Computed values

Calculations on Cs2NaAsBr2Cl4 (I4/mmm) with r2SCAN yield a volume of 31.0 Å³/atom.

Calculations on cubic Sc₄As₃Se (Pm-3m, cubic) with TPSS yield a formation energy of -1.57 eV/atom.